Q: What does r2SCAN give for intermetallic CrAu2 (space group Pnma, No. 62) (at a pressure of 12 GPa)?
A: The N(E) within ~0.4 eV of EF is 0.490 states/eV per atom and the max. atomic spin moment ms is 3.689 Bohr magnetons.

Task: estimate the HSE06 result for palladium arsenide (Pd5As) (space group C2/m, No. 12).
Answer: N(E) within ~0.4 eV of EF 0.378 states/eV per atom

Q: What does r2SCAN give for ruthenium tantalum vanadium oxide (Ru2TaVO8) (space group Imm2, No. 44) (+2.4% (010) biaxial strain, out-of-plane dimension fixed)?
A: The N(E) within ~0.4 eV of EF is 0.451 states/eV per atom and the mean in-plane stress (negative in compression) is 13.49 GPa.

Q: What does PBEsol give for Ga4Al4N5As3 (space group P3m1, No. 156)?
A: The N(E) within ~0.4 eV of EF is 0.203 states/eV per atom.